{"formula": "low-density amorphous InGaZnO₄ (5.24 g/cm³) with one O atom replaced by F", "case": "at an O site originally bonded to Zn at 2.02 Å, Zn at 2.04 Å, In at 2.22 Å, In at 2.23 Å", "xc": "HSE06 (relaxed in HSE06)", "remark": "a learned potential made the glass; not checked against measurements; one site in one model", "energy of reaction of ½F₂ with the oxygen vacancy of charge 0 to give a filled site of charge +1 (Fermi level at the bottom of the conduction band, negative if energetically favourable) [eV]": -4.74, "energy of reaction of ½F₂ with the oxygen vacancy of charge +2 to give a filled site of charge +1 (Fermi level at the bottom of the conduction band, negative if energetically favourable) [eV]": -5.00}
{"formula": "O-site N in amorphous In-Ga mixed oxide ([In]:[Ga] = 1:5)", "case": "at an O site originally bonded to Ga at 1.80 Å, Ga at 1.85 Å, Ga at 1.95 Å", "xc": "HISS", "remark": "a learned potential made the glass; not checked against measurements, and a related check on crystals missed; one site in one model", "energy of reaction of ½N₂ with the oxygen vacancy of charge 0 to give a filled site of charge -1 (Fermi level at the bottom of the conduction band, negative if energetically favourable) [eV]": -0.30, "energy of reaction of ½N₂ with the oxygen vacancy of charge +2 to give a filled site of charge -1 (Fermi level at the bottom of the conduction band, negative if energetically favourable) [eV]": -3.12}
{"formula": "F on O's site in amorphous Ga-Zn oxide (Ga:Zn = 1:2)", "case": "at an O site originally bonded to Ga at 1.83 Å, Ga at 1.85 Å, Zn at 1.99 Å", "xc": "r²SCAN", "remark": "a learned potential made the glass; not checked against measurements; one site in one model", "energy of reaction of ½F₂ with the oxygen vacancy of charge 0 to give a filled site of charge +1 (Fermi level at the bottom of the conduction band, negative if energetically favourable) [eV]": -4.26, "energy of reaction of ½F₂ with the oxygen vacancy of charge +2 to give a filled site of charge +1 (Fermi level at the bottom of the conduction band, negative if energetically favourable) [eV]": -5.29}
{"formula": "O-site F dopant in amorphous InGaZnO (In/Ga/Zn = 1/1/4)", "case": "at an O site originally bonded to Zn at 1.97 Å, Zn at 1.97 Å, In at 2.08 Å, In at 2.48 Å", "xc": "HSE06 (relaxed in HSE06)", "remark": "a learned potential made the glass; not checked against measurements; one site in one model", "energy of reaction of ½F₂ with the oxygen vacancy of charge 0 to give a filled site of charge +1 (Fermi level at the bottom of the conduction band, negative if energetically favourable) [eV]": -4.05, "energy of reaction of ½F₂ with the oxygen vacancy of charge +2 to give a filled site of charge +1 (Fermi level at the bottom of the conduction band, negative if energetically favourable) [eV]": -4.42}
{"formula": "O-site F dopant in amorphous InGaZnO (In/Ga/Zn = 2/1/3)", "case": "at an O site originally bonded to Zn at 1.89 Å, In at 2.05 Å, In at 2.12 Å", "xc": "HSE06 (relaxed in HSE06)", "remark": "a learned potential made the glass; not checked against measurements; one site in one model", "energy of reaction of ½F₂ with the oxygen vacancy of charge 0 to give a filled site of charge +1 (Fermi level at the bottom of the conduction band, negative if energetically favourable) [eV]": -4.81, "energy of reaction of ½F₂ with the oxygen vacancy of charge +2 to give a filled site of charge +1 (Fermi level at the bottom of the conduction band, negative if energetically favourable) [eV]": -4.54}
{"formula": "O-site Cl in amorphous In-Zn mixed oxide ([In]:[Zn] = 5:1)", "case": "at an O site originally bonded to In at 2.04 Å, In at 2.07 Å, In at 2.11 Å", "xc": "HSE06 (relaxed in HSE06)", "remark": "a learned potential made the glass; not checked against measurements; one site in one model", "energy of reaction of ½Cl₂ with the oxygen vacancy of charge 0 to give a filled site of charge +1 (Fermi level at the bottom of the conduction band, negative if energetically favourable) [eV]": -1.87, "energy of reaction of ½Cl₂ with the oxygen vacancy of charge +2 to give a filled site of charge +1 (Fermi level at the bottom of the conduction band, negative if energetically favourable) [eV]": -1.75}
{"formula": "O-site N in amorphous Ga-Zn mixed oxide ([Ga]:[Zn] = 2:1)", "case": "at an O site originally bonded to Ga at 1.81 Å, Ga at 1.88 Å, Zn at 1.99 Å", "xc": "HSE06", "remark": "a learned potential made the glass; not checked against measurements, and a related check on crystals missed; one site in one model", "energy of reaction of ½N₂ with the oxygen vacancy of charge 0 to give a filled site of charge -1 (Fermi level at the bottom of the conduction band, negative if energetically favourable) [eV]": -0.18, "energy of reaction of ½N₂ with the oxygen vacancy of charge +2 to give a filled site of charge -1 (Fermi level at the bottom of the conduction band, negative if energetically favourable) [eV]": -0.37}
{"formula": "O-site N in amorphous Ga-Zn mixed oxide ([Ga]:[Zn] = 5:1)", "case": "at an O site originally bonded to Ga at 1.87 Å, Ga at 1.93 Å, Ga at 1.95 Å", "xc": "HISS", "remark": "a learned potential made the glass; not checked against measurements, and a related check on crystals missed; one site in one model", "energy of reaction of ½N₂ with the oxygen vacancy of charge 0 to give a filled site of charge -1 (Fermi level at the bottom of the conduction band, negative if energetically favourable) [eV]": -1.39, "energy of reaction of ½N₂ with the oxygen vacancy of charge +2 to give a filled site of charge -1 (Fermi level at the bottom of the conduction band, negative if energetically favourable) [eV]": -2.87}
{"formula": "O-site Cl dopant in amorphous InGaZnO (In/Ga/Zn = 3/1/1)", "case": "at an O site originally bonded to Zn at 2.00 Å, Zn at 2.06 Å, In at 2.12 Å, In at 2.21 Å", "xc": "HISS", "remark": "a learned potential made the glass; not checked against measurements; one site in one model", "energy of reaction of ½Cl₂ with the oxygen vacancy of charge 0 to give a filled site of charge +1 (Fermi level at the bottom of the conduction band, negative if energetically favourable) [eV]": -2.49, "energy of reaction of ½Cl₂ with the oxygen vacancy of charge +2 to give a filled site of charge +1 (Fermi level at the bottom of the conduction band, negative if energetically favourable) [eV]": -2.67}
{"formula": "N on O's site in amorphous Ga-Zn oxide (Ga:Zn = 1:5)", "case": "at an O site originally bonded to Ga at 1.82 Å, Ga at 1.84 Å, Zn at 1.98 Å", "xc": "HSE06", "remark": "a learned potential made the glass; not checked against measurements, and a related check on crystals missed; one site in one model", "energy of reaction of ½N₂ with the oxygen vacancy of charge 0 to give a filled site of charge -1 (Fermi level at the bottom of the conduction band, negative if energetically favourable) [eV]": -0.41, "energy of reaction of ½N₂ with the oxygen vacancy of charge +2 to give a filled site of charge -1 (Fermi level at the bottom of the conduction band, negative if energetically favourable) [eV]": -0.69}
{"formula": "F on O's site in amorphous In2O3", "case": "mean over sites", "xc": "HSE06", "remark": "a learned potential made the glass; not checked against measurements; the sites that gave a value needn't be typical", "energy of reaction of ½F₂ with the oxygen vacancy of charge 0 to give a filled site of charge +1 (Fermi level at the bottom of the conduction band, negative if energetically favourable) [eV]": -4.74, "energy of reaction of ½F₂ with the oxygen vacancy of charge +2 to give a filled site of charge +1 (Fermi level at the bottom of the conduction band, negative if energetically favourable) [eV]": -3.90}
{"formula": "O-site N dopant in amorphous InGaZnO (In/Ga/Zn = 5/1/6)", "case": "at an O site originally bonded to Ga at 1.83 Å, Zn at 1.90 Å, In at 2.20 Å", "xc": "DD-PBE0", "remark": "a learned potential made the glass; not checked against measurements, and a related check on crystals missed; one site in one model", "energy of reaction of ½N₂ with the oxygen vacancy of charge 0 to give a filled site of charge -1 (Fermi level at the bottom of the conduction band, negative if energetically favourable) [eV]": 1.12, "energy of reaction of ½N₂ with the oxygen vacancy of charge +2 to give a filled site of charge -1 (Fermi level at the bottom of the conduction band, negative if energetically favourable) [eV]": 1.61}
{"formula": "O-site N in amorphous In-Ga mixed oxide ([In]:[Ga] = 1:1)", "case": "at an O site originally bonded to Ga at 1.82 Å, In at 2.03 Å, Ga at 2.11 Å", "xc": "HISS", "remark": "a learned potential made the glass; not checked against measurements, and a related check on crystals missed; one site in one model; includes a lasting rearrangement of the glass", "energy of reaction of ½N₂ with the oxygen vacancy of charge 0 to give a filled site of charge -1 (Fermi level at the bottom of the conduction band, negative if energetically favourable) [eV]": 0.22, "energy of reaction of ½N₂ with the oxygen vacancy of charge +2 to give a filled site of charge -1 (Fermi level at the bottom of the conduction band, negative if energetically favourable) [eV]": -2.25}
{"formula": "O-site F dopant in amorphous InGaZnO (In/Ga/Zn = 2/1/2)", "case": "at an O site originally bonded to Zn at 1.97 Å, In at 2.04 Å, In at 2.09 Å", "xc": "DD-PBE0", "remark": "a learned potential made the glass; not checked against measurements; one site in one model", "energy of reaction of ½F₂ with the oxygen vacancy of charge 0 to give a filled site of charge +1 (Fermi level at the bottom of the conduction band, negative if energetically favourable) [eV]": -4.47, "energy of reaction of ½F₂ with the oxygen vacancy of charge +2 to give a filled site of charge +1 (Fermi level at the bottom of the conduction band, negative if energetically favourable) [eV]": -5.49}
{"formula": "O-site F dopant in amorphous InGaZnO (In/Ga/Zn = 1/1/2)", "case": "at an O site originally bonded to Ga at 1.84 Å, Ga at 1.88 Å, Zn at 1.97 Å", "xc": "HSE06 (relaxed in HSE06)", "remark": "a learned potential made the glass; not checked against measurements; one site in one model; includes a lasting rearrangement of the glass", "energy of reaction of ½F₂ with the oxygen vacancy of charge 0 to give a filled site of charge +1 (Fermi level at the bottom of the conduction band, negative if energetically favourable) [eV]": -4.61, "energy of reaction of ½F₂ with the oxygen vacancy of charge +2 to give a filled site of charge +1 (Fermi level at the bottom of the conduction band, negative if energetically favourable) [eV]": -3.90}
{"formula": "O-site Cl dopant in amorphous InGaZnO (In/Ga/Zn = 1/3/6)", "case": "at an O site originally bonded to Ga at 1.82 Å, Zn at 1.87 Å, Zn at 1.94 Å", "xc": "DD-PBE0", "remark": "a learned potential made the glass; not checked against measurements; one site in one model", "energy of reaction of ½Cl₂ with the oxygen vacancy of charge 0 to give a filled site of charge +1 (Fermi level at the bottom of the conduction band, negative if energetically favourable) [eV]": -0.47, "energy of reaction of ½Cl₂ with the oxygen vacancy of charge +2 to give a filled site of charge +1 (Fermi level at the bottom of the conduction band, negative if energetically favourable) [eV]": -2.54}
{"formula": "substitutional nitrogen impurity (N_O) in amorphous Ga₂O₃", "case": "at an O site originally bonded to Ga at 1.82 Å, Ga at 1.87 Å, Ga at 2.16 Å", "xc": "r²SCAN", "remark": "a learned potential made the glass; not checked against measurements, and a related check on crystals missed; one site in one model", "energy of reaction of ½N₂ with the oxygen vacancy of charge 0 to give a filled site of charge -1 (Fermi level at the bottom of the conduction band, negative if energetically favourable) [eV]": -0.79, "energy of reaction of ½N₂ with the oxygen vacancy of charge +2 to give a filled site of charge -1 (Fermi level at the bottom of the conduction band, negative if energetically favourable) [eV]": -1.67}
{"formula": "F on O's site in amorphous In-Ga-Zn oxide (In:Ga:Zn = 4:1:1)", "case": "at an O site originally bonded to In at 2.07 Å, In at 2.10 Å, In at 2.23 Å", "xc": "HSE06", "remark": "a learned potential made the glass; not checked against measurements; one site in one model", "energy of reaction of ½F₂ with the oxygen vacancy of charge 0 to give a filled site of charge +1 (Fermi level at the bottom of the conduction band, negative if energetically favourable) [eV]": -4.76, "energy of reaction of ½F₂ with the oxygen vacancy of charge +2 to give a filled site of charge +1 (Fermi level at the bottom of the conduction band, negative if energetically favourable) [eV]": -4.23}
{"formula": "O-site F dopant in amorphous InGaZnO (In/Ga/Zn = 5/1/3)", "case": "at an O site originally bonded to Zn at 1.90 Å, Zn at 2.10 Å, In at 2.11 Å, In at 2.15 Å", "xc": "r²SCAN", "remark": "a learned potential made the glass; not checked against measurements; one site in one model", "energy of reaction of ½F₂ with the oxygen vacancy of charge 0 to give a filled site of charge +1 (Fermi level at the bottom of the conduction band, negative if energetically favourable) [eV]": -4.74, "energy of reaction of ½F₂ with the oxygen vacancy of charge +2 to give a filled site of charge +1 (Fermi level at the bottom of the conduction band, negative if energetically favourable) [eV]": -4.52}
{"formula": "O-site N in amorphous In-Ga mixed oxide ([In]:[Ga] = 3:1)", "case": "at an O site originally bonded to Ga at 1.89 Å, Ga at 1.98 Å, In at 2.15 Å, In at 2.45 Å", "xc": "DD-PBE0", "remark": "a learned potential made the glass; not checked against measurements, and a related check on crystals missed; one site in one model", "energy of reaction of ½N₂ with the oxygen vacancy of charge 0 to give a filled site of charge -1 (Fermi level at the bottom of the conduction band, negative if energetically favourable) [eV]": -0.25, "energy of reaction of ½N₂ with the oxygen vacancy of charge +2 to give a filled site of charge -1 (Fermi level at the bottom of the conduction band, negative if energetically favourable) [eV]": 0.76}
{"formula": "O-site N dopant in amorphous InGaZnO (In/Ga/Zn = 3/2/1)", "case": "mean over sites", "xc": "HISS", "remark": "a learned potential made the glass; not checked against measurements, and a related check on crystals missed", "energy of reaction of ½N₂ with the oxygen vacancy of charge 0 to give a filled site of charge -1 (Fermi level at the bottom of the conduction band, negative if energetically favourable) [eV]": -0.47, "energy of reaction of ½N₂ with the oxygen vacancy of charge +2 to give a filled site of charge -1 (Fermi level at the bottom of the conduction band, negative if energetically favourable) [eV]": -0.95}
{"formula": "O-site N dopant in amorphous InGaZnO (In/Ga/Zn = 4/2/3)", "case": "at an O site originally bonded to Ga at 1.88 Å, Zn at 2.05 Å, Zn at 2.06 Å, In at 2.41 Å", "xc": "HSE06 (relaxed in HSE06)", "remark": "a learned potential made the glass; not checked against measurements, and a related check on crystals missed; one site in one model", "energy of reaction of ½N₂ with the oxygen vacancy of charge 0 to give a filled site of charge -1 (Fermi level at the bottom of the conduction band, negative if energetically favourable) [eV]": -0.70, "energy of reaction of ½N₂ with the oxygen vacancy of charge +2 to give a filled site of charge -1 (Fermi level at the bottom of the conduction band, negative if energetically favourable) [eV]": -1.21}
{"formula": "O-site F in amorphous In-Ga mixed oxide ([In]:[Ga] = 2:1)", "case": "at an O site originally bonded to In at 2.12 Å, In at 2.15 Å, In at 2.24 Å, In at 2.26 Å", "xc": "HSE06 (relaxed in HSE06)", "remark": "a learned potential made the glass; not checked against measurements; one site in one model", "energy of reaction of ½F₂ with the oxygen vacancy of charge 0 to give a filled site of charge +1 (Fermi level at the bottom of the conduction band, negative if energetically favourable) [eV]": -4.62, "energy of reaction of ½F₂ with the oxygen vacancy of charge +2 to give a filled site of charge +1 (Fermi level at the bottom of the conduction band, negative if energetically favourable) [eV]": -4.55}